Simulation summary

BaCaNH (P63mc), -1.2% uniaxial strain along [0001]
functional: TASK
hole effective mass (harmonic mean over directions): 2.020 mₑ

CrHf2Pd (Fm-3m, No. 225)
functional: PET-OMat-S (machine-learned potential)
shear modulus (VRH average): 47.30 GPa
E_Hill: 128.6 GPa
elastic constant C11: 211.1 GPa
elastic constant C12: 121.9 GPa
elastic constant C44: 49.21 GPa
Poisson's ratio νH in the Hill approximation: 0.359

La2Cr2CSi2 (I4/mmm), at 4 GPa
functional: r2SCAN
length of lattice vector a: 3.981 Å
lattice parameter c: 15.45 Å
mass per unit volume: 6.103 g/cm3
average nearest-neighbor distance: 2.283 Å
minimum first-shell distance around La: 2.537 Å
longest La–neighbour distance in the first coordination sphere: 2.537 Å

Sr3TiFe2O9 (P4/mmm, No. 123), -1.6% uniaxial strain along [110]
functional: r2SCAN
reflectance (589 nm): 33.48 %
refractive index at 589 nm: 2.790
extinction coefficient κ (λ = 589 nm): 1.553
refractive index at 193 nm: 1.449
extinction coefficient κ (λ = 193 nm): 0.765